First-principles data

Q: What does DFT (PBEsol) give for BaAu$_2$Sn (space group R$\bar{3}$m, no. 166)?
A: The E$_f$ is -0.6 eV/atom.

Task: estimate the DFT (LDA) result for Co$_4$Ni$_6$CuRu (space group I4/mmm, no. 139) (remark: doubtful: it includes the strain energy of another functional's geometry).
Answer: E$_f$ 0.1 eV/atom